Compound; System; Functional; Remark; Result
one Cl atom on free-standing monolayer h-BN with a divacancy; at the transition state for passing through; HSE06-D3(BJ) on r²SCAN+rVV10 geometries; bonds of the sheet break open; "net spin magnetic moment μ_s 1 μB; calculated occupied–unoccupied gap at the Brillouin-zone centre (70-atom periodic sheet) 1.05 eV"
Si-for-C substitution in the near-interface region of the SiO2/4H-SiC(11-20) stack; at a depth of 3.7 Å in the 4H-SiC from interface 2, site bound to 4 Si; HSE06; "one site in one model; its depth differs with its charge"; "integrated spin density in charge state +2 0.00 μB; nearest-neighbour distance of the Si atom (Si–C), q = +2 1.881 Å; IAO charge of the Si atom, charge state +2 0.72 e"
oxygen vacancy near the a-Al2O3/a-InGaZn4O7 interface; 3.7 Å from interface 1 in a-InGaZn4O7, coordinated by 1 In and 3 Zn; HSE06; one site in one model; "integrated spin density in charge state 0 0.00 μB; d_min(Zn-In) across the vacancy, q = 0 2.62 Å"
V_O with added N near the a-Al2O3/a-InGaZnO4 interface; distance from interface 1 into the amorphous InGaZnO4: 0.2 Å; HSE06; one site in one model; "integrated spin density in charge state +1 0.00 μB; nearest-neighbour distance of the N atom (N–O), q = +1 1.494 Å; IAO charge of the N atom, charge state +1 -0.67 e"